First-principles data

Within DFT-PBEsol, ZrPtSi (Pnma) ((001) biaxial strain, ε = -1.5%) is found to have a lowest zone-centre optic mode frequency (negative when imaginary) of 80.44 cm-1.
PtCuSn2 (P-3m1) was studied in PET-OMat-S (machine-learned potential), where its lowest zone-centre optic mode frequency (negative when imaginary) equals 94.40 cm-1.
tungsten trioxide (WO3) (Pm-3m) was studied in DFT-PBEsol, where its lowest zone-centre optic mode frequency (negative when imaginary) equals -257.0 cm-1 and its mean high-frequency relative permittivity equals 9.721. As measured, WO3 (P21/c) has an electronic permittivity of 5 (300 K).
Within Tersoff (force field), 2H-germanium (+2.4% (0001) biaxial strain, out-of-plane dimension fixed) is found to have a lowest zone-centre optic mode frequency (negative when imaginary) of 106.5 cm-1.
2H-molybdenum ditelluride (+2% (0001) biaxial strain, out-of-plane dimension fixed) was studied in DFT (LDA), where its lowest zone-centre optic mode frequency (negative when imaginary) equals 23.44 cm-1.
Within DFT-r2SCAN, Heusler TiCo2Sn (Fm-3m) is found to have a lowest zone-centre optic mode frequency (negative when imaginary) of 210.7 cm-1.
Within MACE-MPA-0 (machine-learned potential), Fe5Rh4Ir (P4/m) is found to have a lowest zone-centre optic mode frequency (negative when imaginary) of 81.42 cm-1.
Within DFT-PBE, O3-NaRuO2 ([0001] axis strained uniaxially by -4.5%) is found to have a lowest zone-centre optic mode frequency (negative when imaginary) of 184.1 cm-1.